Computed values

a-HfO₂ with a surface OH coverage of 6.7 per nm², reaction Hf(NEtMe)4 → HfC12H32N4(H)* (in which the surface's O-H bond parts, with what it took from the surface in brackets; Hf(NEtMe)4 = tetrakis(ethylmethylamido)hafnium) at a full inhibitor layer of butylphosphonic acid (bound by BuPO3H2 + OH* → PC4H10O3* + H2O; 3.3 per nm²), 1.19 nm² cell by HSE06-D3(BJ)//r2SCAN+rVV10 (remark: not checked against measurements; an unconfirmed saddle; one patch of a glass that a learned potential made) -> saddle-point energy relative to the isolated reactants 0.98 eV, ΔE‡ (from the adsorbed state) 1.80 eV, change in transition-state energy due to the inhibitor (inhibited − uninhibited, most favorable site on each) 2.73 eV
the gas-phase dissociative electron attachment e⁻ + SiBrI3 → SiI3⁻ + Br by CCSD(T)//ωB97X-D3(BJ) (remark: not checked against measurements) -> reaction threshold energy from thermochemistry at 0 K 0.28 eV
Al-doped anatase TiO₂ with 2 Al substituting for Ti and 1 oxygen vacancy per 8 formula units, one quasi-random cell, stress-free by r2SCAN+rVV10 (remark: this method missed its lab check; the anatase cell is partly reconstructed; these methods wrongly put other TiO2 phases below rutile) -> ΔE_tot w.r.t. the rutile-type phase -55.2 meV per formula unit
GeH4 adsorbed on bare Pt(111), coverage 0.94 per nm², reacted: split into GeH (on Pt) and 3 × H (on Pt), 3 Ge-H bonds opened by rev-vdW-DF2 -> length of the shortest adsorbate-to-surface Ge-Pt bond 2.40 Å
Si, (Ga_Si + Cᵢ) complex, net spin 1 μB at charge 0 and 0 μB at charge -1, in a metastable form at charge 0 by DFT (r2SCAN) (remark: such barriers missed their lab check, and real ones can be far lower) -> classical thermal barrier for electron capture from the 1D configuration-coordinate model, starting charge state 0 0.18 eV, electron capture barrier from Marcus theory (initial charge state 0) 0.16 eV, Marcus barrier height for hole trapping at the defect with charge -1 0.40 eV
O-assisted conversion of the EtCp ligand on Ru(101̄1) (EtCp* + O* → cyclo[C(CH₂CH₂)CHCHCHCH]* + OH*) by RPBE//rev-vdW-DF2 -> ΔE‡ from the separately adsorbed reactants 1.69 eV
Al₃Sc (Pm3̄m), Ge_Sc, rich limits set by the pure elements or spontaneous vacancies, ignoring other compounds by PBEsol on r2SCAN geometries (remark: not checked against measurements) -> Ge impurity formation energy in the Al-rich limit, referenced to bulk Ge 1.19 eV, Ge impurity formation energy in the Sc-rich limit, referenced to bulk Ge 3.09 eV
alpha-quartz SiO₂, (As_Si + Va_Si) complex, charge 0, spin 1/2, about C1 symmetry, nucleus: Si with 4 O at 1.60 to 1.62 Å, 3.6 Å from the atom with the most spin by PBEsol on HSE06 geometries -> Voronoi atomic spin population ρ 0.000 electrons
gas-phase dissociative electron attachment e⁻ + Mo(tBu)Cl5 → Mo(tBu)Cl4 + Cl⁻ by ωB97M-V//ωB97X-D3(BJ) (remark: not checked against measurements; the neutral has a lower form) -> reaction threshold energy from thermochemistry at 0 K -2.41 eV
clean Mo(110) surface, HfCl4 adsorbed on a full inhibitor layer of (dimethylamino)trimethylsilane (bound by SiMe3(NMe2) → SiC5H14N* + ½ H2; 2.0 per nm²), less one molecule per cell,, 1.54 nm² cell by transition-state theory on r2SCAN+rVV10 (remark: not checked against measurements; with estimated vibrations) -> Arrhenius Ea for molecular desorption at 250 °C 3.32 eV, log10(A_des / s⁻¹) for molecular desorption at 250 °C 17.1, log10(k_des/s⁻¹) for molecular desorption at 150 °C -22.5, log10(k_des/s⁻¹) for molecular desorption at 250 °C -14.9, log10(k_des/s⁻¹) for molecular desorption at 350 °C -9.8
otherwise H-terminated 4H-SiC(0001̄) with bilayer steps, reaction CH3* + H* → CH2* + H2(g) (elimination from an adsorbed fragment; the group's H leaves with the other site's H, and its C atom bonds to that site) at two neighbouring atoms of a step's edge (Si-CH3 and Si-H), 2.62 nm² cell by transition-state theory on HSE06-D3(BJ)//r2SCAN+rVV10 (remark: not checked against measurements) -> decadic logarithm of the kinetic constant for passing over the barrier, k in s⁻¹, at 1100 °C -0.4, decadic logarithm of the kinetic constant for passing over the barrier, k in s⁻¹, at 1350 °C 1.8, decadic logarithm of the kinetic constant for passing over the barrier, k in s⁻¹, at 1600 °C 3.5
interstitially incorporated La in amorphous TiN, relaxed from the largest voids, mean over sites by DFT (r2SCAN) (remark: a learned potential made the glass) -> Bader effective charge of La at the easiest hop's saddle, positive for electron loss 1.50 e, volume assigned to lanthanum by Bader partitioning at the transition state of the lowest-activation-energy hop 19.0 Å³, on-site magnetic moment of lanthanum at the saddle point of the lowest-activation-energy hop 0.0 μ_B, NN distance of La (saddle point, lowest-barrier hop) 2.27 Å